DFT results

Q: What does transition-state theory on rev-vdW-DF2//r²SCAN+rVV10 give for trimethylamine adsorbed on amorphous Al2O3 with 7.2 OH per nm² (1.11 nm² cell, gas at 10 Pa) (remark: not checked against measurements; one patch of a glass that a learned potential made; the slab has a lower form)?
A: The log10 of the equilibrium site occupancy (fraction of sites) by the intact molecule at 250 °C, neglecting reactions is -2.0.

Q: What does rev-vdW-DF2 give for the reaction Ni(CH2CHCH2)* + H* → Ni* + CH3CHCH2* on Ni/Si-terminated NiSi(111) (remark: the saddle is only one stage's, and another may be higher; DFT didn't follow the whole path)?
A: The d(Ni–C) at the transition state for the bond being cleaved is 2.02 angstrom, the C–H distance in the transition state, forming bond is 1.61 angstrom, the magnitude of the imaginary vibrational wavenumber at the saddle point, slab kept rigid is 864 cm⁻¹, the net Bader charge on the adsorbate in the activated complex is -0.60 e and the zero-point energy correction to the forward activation energy is -0.07 eV.

Task: estimate the transition-state theory with Eckart tunneling on CCSD(T)//ωB97X-D3(BJ) result for the formation of SiF3 and SiH3F from SiF4 and SiH3 via gas-phase abstraction (remark: this method's rates of abstraction were about tenfold off measurements).
Answer: log₁₀ of the second-order rate constant (cm³ molecule⁻¹ s⁻¹) in the infinite-pressure limit at 100 °C -31.9, log₁₀ of the second-order rate constant (cm³ molecule⁻¹ s⁻¹) in the infinite-pressure limit at 200 °C -27.8, log₁₀ of the second-order rate constant (cm³ molecule⁻¹ s⁻¹) in the infinite-pressure limit at 300 °C -25.1 and log₁₀ of the second-order rate constant (cm³ molecule⁻¹ s⁻¹) in the infinite-pressure limit at 400 °C -23.1

Task: estimate the PBEsol + Boltzmann transport with a constant mean free path result for Ni13Ga9 (C2/m) (r2SCAN structure, axes b < c < a) (remark: the same calculation in r2SCAN missed its lab check).
Answer: apparent charge-carrier density from the modulus of the mean Hall constant at 295 K 26.3 ×10²² cm⁻³ and μH/λ at 295 K (mean free path λ in nm) 0.146 cm² V⁻¹ s⁻¹